First-principles data

Crystal; Symmetry; System; Theory; Remark; Result
Cu3Au-type MnNi3; -; Pd-for-Mn substitution, sublattice concentration 1/8; DFT (PBEsol); -; "density of states within about 0.4 eV of the Fermi energy 1.267 states/eV per atom; spin polarisation near the Fermi level 5.05 %; total spin magnetic moment of the cell 33.17 μB; largest atomic spin magnetic moment 3.083 μB"
Sc3ZnC; Cmcm; -; PET-MAD-S 1.6 (machine-learned potential); -; volume 17.9 Å³/atom
Zr3Pd2Al; P4/mmm; -; PET-MAD-S 1.6 (machine-learned potential); doubtful: it relaxed to a cell whose proportions differ from the given one's by over 8%; bulk modulus B0 115 GPa
(010) Sc2Ru3Al surface; Cmmm; film thickness 13.1 Å; vdW-DF3-opt2; -; surface formation energy 2.12 J m-2
Sc3GaO6; R-3; Cd-for-Sc substitution, sublattice concentration 1/12; HSE06 hybrid DFT; -; substitution energy 9.04 eV
Cs2Ga2AsPO; Cm; -; DFT (PBEsol); doubtful; "average high-frequency dielectric constant 6.960; long-wavelength index of refraction (isotropic average) 2.638"
TaNb12Sb3; Pmmm; -; TM; doubtful: it includes the strain energy of another functional's geometry; formation energy from the elements -0.33 eV per atom
MgPb4Se5; C2/m; neutral Se-on-Pb antisite (site 1 of 2), 30-atom cell; r²SCAN-L; -; "calculated widest band gap in the vicinity of the Fermi level 0.592 eV; calculated highest occupied to lowest unoccupied eigenvalue gap 0.592 eV"